DFT results

[r²SCAN+rVV10] orthorhombic Sr5Ag2N in Fmmm: layer thickness d (between outermost atomic centres) = 3.68 Å, bulk interlayer spacing = 6.78 Å, shortest interlayer contact distance d_min = 4.11 Å
[r²SCAN] beta-sodium azide, (10-14) surface plane, terminated by N over NaN: displacement of surface nitrogen atoms away from the middle of the slab = -0.33 Å
[r²SCAN] Mg3Ir3Si8 in F-43m, (111) surface, ending in half a plane of Mg over 3 Ir and, on the other side, ending in half a plane of Mg over 6 Si: averaged surface energy E_surf = 1.26 J/m2, mean tensile surface stress averaged over in-plane directions = 0.4 N/m
[r²SCAN] hexagonal Fe6Al2B in P-62m, (0001) surface plane, terminated by Fe3B over Fe3Al2: WF = 3.8 eV